compound	case	theory	remark	binding energy of the reactant to the surface (negative if bound) [eV]	reaction energy from separated reactants to separated products [eV]	final-state energy relative to the separated reactants (products still adsorbed) [eV]	desorption energy of the gas-phase product [eV]
α-cristobalite SiO2(101) surface with 4.9 OCH3 groups per nm²	etch step (*O)3Si(OCH3) + H2O(g) → (*O)3Si(OH) + CH3OH(g) (H2O replacing OCH3), simulation box with 1.63 nm² in-plane area	HSE06-D3(BJ)//r2SCAN+rVV10 with a ωB97M-V cluster correction	not checked against measurements	-0.42	0.18	-0.19	0.37
germanium (100) surface in the 2×1 reconstruction with one hydrogen atom at each end of every dimer	etch step (*Ge)2(*GeH)Ge• + CF3I(g) → (*Ge)2(*GeH)GeI + CF3(g) (the dangling bond taking I from CF3I), simulation box with 1.28 nm² in-plane area	rev-vdW-DF2//r2SCAN+rVV10	not checked against measurements	-0.49	-0.24	-0.40	0.16